Q: What does HSE06 give for LaCoGe2 in Cmcm (remark: doubtful: it includes the strain energy of another functional's geometry)?
A: The ΔEf is -0.59 eV/atom.

Q: What does PET-OMAD-S (machine-learned potential) give for triclinic As3 Ba2 P2 Sb1 in P1, No. 1?
A: The ΔEf is -0.59 eV/atom.

Task: estimate the PBEsol result for rhombohedral magnesium orthovanadate (Mg3V2O8) in R-3m, No. 166.
Answer: ΔEf -2.63 eV/atom

Q: What does PET-MAD-S 1.6 (machine-learned potential) give for tetragonal B2 W3 in P4/mbm, No. 127?
A: The ΔEf is -0.28 eV/atom.

Q: What does MACE-MPA-0 (machine-learned potential) give for tetragonal Br1 Cl6 Cs1 Cu1 K1 in I-4m2, No. 119?
A: The ΔEf is -1.12 eV/atom.

Task: estimate the rSCAN result for trigonal As1 K2 Pb2 Sb1 in P3m1, No. 156 (remark: doubtful: it includes the strain energy of another functional's geometry).
Answer: ΔEf -0.42 eV/atom

As measured, O5 Se1 U1 (P21/m) has a formation enthalpy of -1522 kJ/mol, or -2.2535 eV/atom (298.15 K).
Q: What does r²SCAN+D4 give for monoclinic O5 Se1 U1 in P2_1/m, No. 11 (remark: doubtful: it includes the strain energy of another functional's geometry)?
A: The ΔEf is -2.24 eV/atom.

Task: estimate the OFR2 result for orthorhombic Co4 Fe2 Ge1 Si3 in Pmm2, No. 25 (remark: doubtful: it includes the strain energy of another functional's geometry).
Answer: ΔEf -0.32 eV/atom